Computed values

compound; symmetry; method; bulk modulus [GPa]
GaB3P4; P-43m; MACE-MPA-0 (machine-learned potential); 121
Cu3NbTe2S2; Cmm2; PBEsol; 42
ordered AlSe0.75S0.25; P3m1; PET-MAD-S 1.6+D3(BJ) (machine-learned potential); 39
In2AlAsSb2; I-4m2; PBEsol; 50